Computed values

tungsten carbide (P-6m2), WC-type, (0001)[2-1-10] shear, other stress components relaxed; DFT-r2SCAN; ε⊥ (normal to the slip plane) at shear strain γ = 1.4%: 0.0 %; ε⊥ (normal to the slip plane) at shear strain γ = 3.5%: 0.0 %; ε⊥ (normal to the slip plane) at shear strain γ = 7%: 0.2 %; ε⊥ (normal to the slip plane) at shear strain γ = 10.5%: 0.4 %; ε⊥ (normal to the slip plane) at shear strain γ = 14%: 0.7 %